Relaxed structures from a DFT study of Zn on Al's site at the Al core of the 30° Shockley partial in AlSb (F-43m)

They can include metastable forms and reference structures, such as a clean host or a free molecule. Learned potentials proposed many of the starting structures, and made any amorphous part.

The defect in the dipole's cell (Al287Sb288Zn, charge -1), relaxed in r2SCAN:
576
Lattice="23.3494 -21.4254 1.0394 22.1577 21.4254 -0.9375 0 0 17.4789" pbc="T T T"
Sb 13.611 10.255 -0.401
Al 16.155 11.14 -0.263
Al 31.297 11.135 -0.329
Sb 18.732 6.686 -0.211
Sb 26.313 6.667 -0.177
Al 28.831 7.55 -0.236
Al 21.263 7.566 -0.176
Sb 21.23 10.239 -0.19
Sb 28.792 10.223 -0.24
Al 23.756 11.124 -0.184
Sb 16.181 13.819 -0.238
Al 18.72 14.707 -0.155
Al 26.272 14.688 -0.179
Sb 23.874 3.105 -0.091
Al 18.803 4.015 -0.139
Al 26.391 3.994 -0.117
Sb 23.754 13.8 -0.146
Sb 18.786 17.378 -0.069
Sb 26.297 17.364 -0.096
Al 24.004 0.433 0.04
Al 16.573 0.46 0.047
Al 21.322 18.287 -0.037
Sb 14.118 -0.487 0.135
Al 14.141 -3.169 0.299
Al 29.273 -3.117 0.251
Sb 31.911 -7.558 0.42
Sb 34.469 -3.906 0.412
Al 11.685 -6.869 0.501
Al 34.444 -6.604 0.52
Sb 11.711 -4.238 0.508
Sb 9.136 -7.634 0.642
Al 6.64 -3.15 0.772
Al 37.027 -3.026 0.914
Sb 6.697 -0.457 0.932
Al 4.246 0.485 1.044
Sb 44.903 -0.46 1.169
Al 42.39 0.431 1.197
Sb 37.181 -0.383 1.338
Sb 4.606 3.143 1.319
Al 7.173 4.014 1.393
Sb 7.236 6.694 1.494
Al 37.597 4.078 1.591
Sb 37.617 6.743 1.663
Al 9.787 7.554 1.7
Sb 12.44 3.077 1.825
Sb 35.087 3.247 1.816
Al 32.594 7.611 1.804
Sb 32.57 10.274 1.832
Al 12.344 11.181 1.759
Sb 14.912 6.686 1.867
Sb 30.099 6.674 1.94
Sb 17.43 10.249 1.935
Sb 10.437 -0.669 1.997
Al 14.968 4.009 1.952
Al 30.169 3.996 2.005
Sb 22.529 6.672 2.017
Al 17.449 7.573 1.96
Al 25.051 7.555 2.008
Sb 25.014 10.229 1.996
Al 19.964 11.133 1.993
Al 27.533 11.111 1.953
Sb 19.977 13.808 2.031
Sb 27.521 13.784 1.987
Al 22.504 14.701 2.05
Sb 32.741 -0.45 2.126
Sb 20.078 3.116 2.068
Sb 27.658 3.106 2.071
Al 22.602 3.999 2.082
Sb 22.557 17.376 2.14
Al 25.08 18.282 2.117
Sb 25.305 -0.459 2.219
Al 20.239 0.447 2.243
Al 27.819 0.433 2.181
Sb 17.731 -0.448 2.292
Al 12.821 0.45 2.252
Sb 20.396 -18.307 2.387
Al 22.907 -17.397 2.358
Sb 22.989 -14.718 2.441
Al 22.989 -6.688 2.448
Sb 22.929 -4.014 2.375
Al 17.877 -3.122 2.403
Al 25.452 -3.129 2.38
Al 17.969 -13.807 2.505
Al 25.513 -13.825 2.452
Sb 17.976 -11.134 2.535
Sb 25.544 -11.147 2.482
Al 28.075 -10.259 2.529
Al 20.491 -10.249 2.484
Sb 20.469 -7.574 2.466
Sb 28.071 -7.581 2.5
Sb 15.376 -4.031 2.499
Sb 30.566 -4.009 2.479
Al 33.094 -3.073 2.525
Al 15.42 -6.707 2.55
Al 30.605 -6.685 2.579
Al 10.398 -3.284 2.62
Al 35.076 0.694 2.617
Sb 33.165 -11.175 2.688
Al 12.937 -10.291 2.676
Sb 12.92 -7.627 2.712
Sb 35.717 -7.549 2.737
Al 7.873 -6.758 2.841
Sb 7.885 -4.093 2.905
Al 38.269 -6.691 2.979
Al 8.162 0.459 3.002
Sb 38.326 -4.018 3.063
Al 40.885 -3.133 3.164
Sb 3.083 -0.461 3.24
Al 0.587 0.456 3.3
Sb 41.142 -0.465 3.381
Al 38.626 0.382 3.472
Sb 8.5 3.085 3.562
Sb 38.796 3.092 3.743
Al 11.076 3.915 3.942
Sb 11.074 6.619 3.915
Al 36.369 7.61 3.864
Al 33.881 4.171 4.001
Sb 33.831 6.813 3.999
Al 13.609 7.559 4.028
Sb 13.612 10.253 3.97
Al 31.311 11.135 4.037
Al 28.838 7.562 4.129
Sb 28.799 10.236 4.127
Al 16.153 11.142 4.11
Sb 16.174 13.822 4.139
Sb 16.256 3.115 4.178
Sb 31.432 3.105 4.179
Al 18.793 4.003 4.235
Al 26.392 3.995 4.249
Sb 18.726 6.677 4.159
Sb 26.322 6.67 4.189
Al 21.258 7.561 4.196
Sb 21.232 10.237 4.179
Al 23.758 11.126 4.186
Sb 23.766 13.803 4.222
Al 18.713 14.705 4.218
Al 26.287 14.696 4.19
Al 31.524 0.408 4.334
Sb 23.878 3.108 4.275
Sb 18.769 17.38 4.315
Sb 26.341 17.376 4.27
Al 21.304 18.283 4.338
Sb 21.537 -0.453 4.416
Sb 29.02 -0.461 4.414
Al 24.042 0.438 4.395
Al 16.408 0.451 4.444
Sb 24.162 -18.29 4.537
Al 19.139 -17.414 4.589
Al 26.696 -17.386 4.552
Sb 26.778 -14.709 4.641
Al 21.724 -13.828 4.633
Sb 24.256 -7.581 4.642
Sb 19.149 -4.018 4.585
Sb 26.73 -4.023 4.588
Al 21.66 -3.124 4.551
Al 29.257 -3.123 4.629
Sb 13.879 -0.468 4.562
Sb 19.21 -14.728 4.672
Al 29.316 -13.822 4.709
Sb 21.747 -11.148 4.666
Sb 29.358 -11.139 4.728
Al 16.719 -10.256 4.731
Al 24.27 -10.257 4.663
Sb 16.696 -7.585 4.72
Al 19.208 -6.691 4.653
Al 26.785 -6.697 4.67
Al 14.098 -3.139 4.674
Sb 14.213 -11.158 4.831
Al 31.898 -10.247 4.847
Sb 31.917 -7.553 4.789
Sb 34.485 -3.901 4.776
Al 11.625 -6.697 4.878
Al 34.453 -6.604 4.886
Sb 11.59 -3.998 4.892
Sb 9.13 -7.62 5.011
Al 6.707 -3.157 5.137
Sb 6.978 -0.473 5.242
Al 35.115 0.718 5.23
Al 37.073 -3.089 5.251
Al 4.446 0.454 5.376
Sb 44.815 -0.46 5.558
Al 42.31 0.445 5.626
Sb 37.434 -0.467 5.715
Sb 4.638 3.128 5.679
Al 7.192 4.005 5.743
Al 37.613 4.072 5.95
Sb 7.247 6.688 5.851
Sb 37.628 6.737 6.026
Sb 35.119 3.234 6.138
Al 9.793 7.553 6.063
Al 12.344 11.181 6.128
Sb 12.399 3.05 6.218
Sb 14.899 6.667 6.241
Al 32.584 7.625 6.208
Sb 32.566 10.285 6.216
Al 14.946 3.984 6.33
Al 30.155 4.003 6.344
Sb 30.09 6.68 6.31
Al 17.441 7.561 6.329
Sb 17.428 10.238 6.302
Al 27.533 11.107 6.324
Sb 20.085 3.116 6.436
Sb 27.647 3.106 6.441
Sb 22.532 6.671 6.385
Al 25.054 7.553 6.374
Sb 25.014 10.226 6.366
Al 19.963 11.127 6.361
Sb 19.981 13.803 6.396
Sb 27.516 13.778 6.363
Al 22.508 14.699 6.414
Sb 32.962 -0.391 6.478
Al 22.607 3.999 6.45
Sb 22.566 17.375 6.499
Al 25.089 18.286 6.471
Sb 17.761 -0.454 6.593
Sb 25.27 -0.463 6.611
Al 20.262 0.447 6.576
Al 27.771 0.433 6.584
Al 22.901 -17.394 6.731
Sb 20.38 -18.3 6.768
Sb 22.982 -14.716 6.812
Al 25.507 -13.817 6.823
Sb 20.466 -7.576 6.842
Al 22.986 -6.691 6.822
Sb 15.379 -4.037 6.84
Sb 22.923 -4.017 6.751
Sb 30.591 -3.987 6.843
Al 17.879 -3.126 6.758
Al 25.444 -3.132 6.754
Al 12.665 0.431 6.805
Al 17.977 -13.81 6.872
Sb 17.977 -11.137 6.908
Sb 25.544 -11.139 6.851
Al 20.491 -10.251 6.857
Al 28.078 -10.251 6.901
Sb 28.081 -7.571 6.869
Al 15.425 -6.712 6.906
Al 30.617 -6.67 6.947
Al 33.126 -3.04 6.888
Al 12.936 -10.293 7.014
Sb 12.923 -7.63 7.007
Sb 33.167 -11.176 7.056
Sb 35.712 -7.549 7.111
Al 7.868 -6.769 7.221
Al 10.373 -3.279 7.195
Sb 7.863 -4.107 7.313
Al 38.26 -6.689 7.36
Sb 38.304 -4.011 7.463
Sb 3.123 -0.453 7.528
Al 40.864 -3.13 7.551
Al 0.62 0.457 7.614
Al 8.003 0.487 7.557
Sb 10.37 -0.661 7.811
Sb 41.056 -0.454 7.818
Al 38.546 0.47 7.964
Sb 8.462 3.116 7.953
Sb 38.784 3.146 8.139
Al 36.366 7.609 8.23
Al 11.054 3.931 8.324
Sb 11.065 6.63 8.289
Sb 13.612 10.254 8.338
Al 33.875 4.055 8.35
Sb 33.854 6.728 8.356
Al 13.605 7.561 8.398
Al 31.296 11.136 8.412
Sb 16.278 3.116 8.544
Sb 31.396 3.131 8.537
Sb 18.732 6.686 8.529
Al 28.829 7.55 8.504
Sb 21.231 10.238 8.549
Sb 28.791 10.224 8.5
Al 16.156 11.136 8.476
Sb 16.183 13.814 8.504
Al 31.609 0.466 8.62
Sb 23.874 3.105 8.649
Al 18.803 4.014 8.601
Al 26.39 3.994 8.623
Sb 26.312 6.667 8.563
Al 21.263 7.565 8.564
Al 23.756 11.124 8.555
Sb 23.755 13.799 8.594
Al 18.722 14.703 8.583
Al 26.273 14.687 8.56
Sb 26.298 17.363 8.643
Sb 29.097 -0.451 8.747
Sb 18.788 17.378 8.677
Al 21.325 18.284 8.703
Sb 21.489 -0.453 8.798
Al 24.002 0.433 8.781
Al 16.574 0.459 8.786
Sb 24.171 -18.291 8.898
Al 26.706 -17.389 8.908
Al 21.646 -3.124 8.922
Sb 14.119 -0.486 8.875
Al 19.144 -17.402 8.977
Sb 19.21 -14.72 9.048
Sb 26.781 -14.712 9
Al 21.726 -13.826 9.008
Sb 21.751 -11.147 9.037
Al 24.274 -10.255 9.035
Sb 24.263 -7.579 9.011
Al 19.194 -6.69 9.025
Al 26.792 -6.691 9.038
Sb 19.132 -4.014 8.957
Sb 26.74 -4.015 8.954
Al 14.141 -3.169 9.039
Al 29.271 -3.118 8.991
Al 29.322 -13.834 9.071
Sb 29.358 -11.148 9.095
Al 16.707 -10.259 9.102
Sb 16.679 -7.584 9.093
Sb 14.191 -11.143 9.199
Al 31.897 -10.253 9.216
Sb 31.911 -7.559 9.16
Al 11.684 -6.868 9.241
Sb 11.711 -4.237 9.248
Sb 34.465 -3.908 9.154
Al 34.445 -6.609 9.262
Sb 9.135 -7.633 9.383
Al 6.641 -3.151 9.512
Al 37.03 -3.061 9.649
Sb 6.698 -0.457 9.67
Al 4.248 0.486 9.782
Sb 44.897 -0.461 9.905
Al 42.391 0.441 9.977
Sb 37.195 -0.405 10.103
Sb 4.606 3.143 10.059
Al 7.173 4.013 10.133
Sb 7.236 6.693 10.234
Al 37.586 4.069 10.369
Sb 37.619 6.735 10.399
Al 9.787 7.553 10.44
Sb 35.075 3.256 10.55
Al 32.591 7.613 10.549
Al 12.343 11.178 10.499
Sb 12.44 3.077 10.565
Sb 14.912 6.686 10.607
Sb 32.569 10.276 10.573
Sb 10.437 -0.669 10.736
Al 14.969 4.009 10.691
Al 30.167 3.997 10.748
Sb 30.097 6.675 10.68
Al 17.449 7.573 10.7
Al 25.051 7.555 10.748
Sb 17.43 10.25 10.676
Sb 25.014 10.229 10.737
Al 19.964 11.133 10.732
Al 27.533 11.112 10.693
Sb 27.521 13.784 10.728
Sb 20.078 3.115 10.808
Sb 27.658 3.106 10.811
Al 22.602 3.999 10.822
Sb 22.529 6.672 10.757
Sb 19.977 13.807 10.771
Al 22.504 14.7 10.789
Sb 32.743 -0.456 10.86
Al 27.817 0.433 10.924
Sb 22.557 17.376 10.882
Al 25.079 18.282 10.856
Sb 25.304 -0.459 10.96
Sb 17.731 -0.449 11.031
Al 12.821 0.45 10.992
Al 20.239 0.447 10.983
Sb 20.397 -18.302 11.139
Al 22.913 -17.396 11.1
Sb 22.928 -4.015 11.114
Al 17.877 -3.122 11.143
Al 25.451 -3.13 11.12
Sb 22.987 -14.718 11.182
Al 17.971 -13.813 11.25
Al 25.513 -13.826 11.192
Sb 25.543 -11.148 11.222
Al 20.491 -10.252 11.224
Sb 20.469 -7.577 11.205
Sb 28.07 -7.582 11.239
Al 22.989 -6.689 11.188
Sb 15.376 -4.031 11.238
Sb 30.563 -4.011 11.217
Sb 17.975 -11.139 11.274
Al 28.075 -10.26 11.269
Al 15.42 -6.707 11.29
Al 30.604 -6.687 11.32
Al 33.093 -3.079 11.273
Sb 33.164 -11.177 11.428
Al 12.936 -10.291 11.415
Al 10.398 -3.283 11.36
Al 35.06 0.716 11.364
Sb 12.92 -7.626 11.45
Sb 35.716 -7.553 11.479
Al 7.873 -6.758 11.582
Sb 7.885 -4.093 11.645
Al 38.267 -6.694 11.718
Al 8.162 0.459 11.741
Sb 38.322 -4.022 11.808
Al 40.883 -3.136 11.912
Sb 3.082 -0.461 11.975
Al 0.587 0.456 12.04
Sb 41.145 -0.469 12.144
Al 38.63 0.374 12.27
Sb 8.5 3.085 12.301
Sb 38.797 3.087 12.505
Al 36.37 7.608 12.605
Al 11.076 3.915 12.681
Sb 11.074 6.619 12.655
Sb 33.832 6.81 12.738
Sb 13.611 10.253 12.71
Al 33.884 4.167 12.756
Al 13.609 7.56 12.768
Al 16.151 11.146 12.849
Al 31.311 11.135 12.779
Sb 16.256 3.115 12.917
Sb 31.434 3.104 12.919
Sb 18.725 6.678 12.9
Sb 26.322 6.67 12.93
Al 21.257 7.562 12.935
Al 28.838 7.563 12.87
Sb 21.231 10.238 12.919
Sb 28.799 10.236 12.868
Al 23.757 11.127 12.925
Sb 16.17 13.827 12.882
Al 26.286 14.696 12.929
Sb 23.878 3.108 13.015
Al 18.793 4.004 12.974
Al 26.392 3.995 12.99
Sb 23.765 13.804 12.962
Al 18.712 14.706 12.957
Sb 26.339 17.377 13.01
Al 24.043 0.438 13.136
Al 31.534 0.407 13.075
Sb 18.766 17.377 13.061
Al 21.299 18.286 13.078
Sb 21.537 -0.453 13.156
Sb 29.027 -0.461 13.152
Al 16.408 0.452 13.184
Sb 24.161 -18.29 13.28
Al 19.138 -17.415 13.347
Al 26.694 -17.387 13.292
Sb 19.15 -4.018 13.324
Sb 26.73 -4.023 13.327
Al 21.661 -3.125 13.29
Sb 13.879 -0.468 13.302
Sb 19.209 -14.729 13.418
Sb 26.777 -14.71 13.38
Al 21.724 -13.829 13.377
Al 29.315 -13.823 13.448
Sb 21.746 -11.148 13.406
Al 24.27 -10.257 13.403
Sb 24.256 -7.581 13.382
Al 19.208 -6.692 13.392
Al 26.786 -6.697 13.41
Al 14.098 -3.139 13.413
Al 29.258 -3.123 13.369
Sb 29.356 -11.141 13.467
Al 16.719 -10.257 13.47
Sb 16.697 -7.586 13.458
Sb 31.914 -7.557 13.528
Sb 34.484 -3.909 13.515
Sb 14.213 -11.16 13.567
Al 31.896 -10.249 13.587
Al 11.625 -6.697 13.618
Al 34.449 -6.607 13.628
Sb 11.59 -3.998 13.632
Sb 9.13 -7.62 13.752
Al 6.706 -3.156 13.877
Al 37.066 -3.064 13.988
Sb 6.976 -0.473 13.981
Al 35.157 0.696 13.974
Al 4.444 0.454 14.115
Sb 44.82 -0.459 14.295
Al 42.312 0.433 14.405
Sb 4.637 3.128 14.419
Sb 37.457 -0.48 14.497
Al 7.191 4.005 14.482
Sb 7.247 6.688 14.591
Al 37.629 4.073 14.731
Sb 37.627 6.74 14.765
Al 9.793 7.553 14.802
Sb 35.133 3.22 14.876
Al 12.343 11.184 14.868
Sb 12.399 3.05 14.957
Sb 14.899 6.668 14.981
Sb 30.093 6.679 15.049
Al 32.588 7.621 14.951
Sb 17.426 10.241 15.042
Sb 32.567 10.282 14.956
Al 14.945 3.985 15.07
Al 30.158 4.001 15.085
Sb 22.531 6.672 15.125
Al 17.44 7.563 15.069
Al 25.054 7.554 15.114
Sb 25.013 10.227 15.105
Al 19.962 11.129 15.1
Al 27.532 11.107 15.064
Sb 19.979 13.804 15.136
Sb 27.515 13.779 15.103
Sb 32.977 -0.391 15.212
Sb 20.085 3.116 15.175
Sb 27.65 3.106 15.181
Al 22.607 3.999 15.19
Al 22.506 14.701 15.154
Sb 22.563 17.376 15.238
Al 25.086 18.287 15.211
Sb 17.761 -0.454 15.333
Al 20.262 0.447 15.315
Al 27.776 0.432 15.323
Sb 25.273 -0.462 15.351
Sb 20.376 -18.303 15.522
Al 22.892 -17.395 15.474
Sb 22.925 -4.016 15.49
Al 17.879 -3.126 15.497
Al 25.446 -3.131 15.493
Al 12.665 0.431 15.545
Sb 22.983 -14.716 15.554
Al 17.975 -13.806 15.618
Al 25.507 -13.817 15.563
Sb 17.977 -11.133 15.648
Sb 25.544 -11.139 15.591
Al 28.078 -10.251 15.641
Al 20.492 -10.248 15.597
Sb 20.467 -7.574 15.581
Sb 28.081 -7.571 15.608
Al 15.426 -6.712 15.645
Al 22.987 -6.69 15.562
Sb 15.379 -4.038 15.579
Sb 30.592 -3.987 15.582
Al 33.128 -3.041 15.626
Sb 12.924 -7.632 15.745
Al 30.617 -6.669 15.687
Sb 33.167 -11.176 15.795
Al 12.937 -10.295 15.751
Sb 35.714 -7.547 15.851
Al 10.372 -3.279 15.934
Al 7.867 -6.769 15.961
Al 38.258 -6.669 16.102
Sb 7.862 -4.107 16.052
Sb 38.302 -3.995 16.204
Al 40.867 -3.098 16.291
Sb 3.125 -0.453 16.268
Al 8.001 0.487 16.297
Al 0.621 0.454 16.354
Sb 10.369 -0.661 16.55
Sb 41.025 -0.443 16.554
Zn 38.551 0.488 16.72
Sb 8.461 3.116 16.692
Sb 38.792 3.118 16.886
Sb 11.065 6.63 17.028
Al 36.368 7.612 16.969
Al 11.054 3.931 17.064
Al 33.887 4.04 17.091
Sb 33.86 6.717 17.096
Al 13.604 7.562 17.137
Sb 16.278 3.117 17.283
Sb 31.402 3.13 17.276
Al 31.619 0.466 17.355
Sb 21.49 -0.452 17.537
Sb 29.104 -0.451 17.485
Sb 24.171 -18.292 17.637
Al 26.704 -17.39 17.647
Al 19.114 -17.39 17.721
Sb 26.781 -14.712 17.74
Al 21.728 -13.818 17.748
Sb 19.132 -4.013 17.696
Sb 26.742 -4.014 17.694
Al 21.646 -3.123 17.661
Sb 19.216 -14.71 17.789
Al 29.322 -13.834 17.81
Sb 21.755 -11.14 17.776
Sb 29.358 -11.148 17.834
Al 16.707 -10.257 17.841
Al 24.276 -10.251 17.774
Sb 16.68 -7.582 17.832
Sb 24.265 -7.575 17.751
Al 19.194 -6.688 17.764
Al 26.794 -6.689 17.778
Sb 14.191 -11.14 17.938
Al 31.896 -10.252 17.955
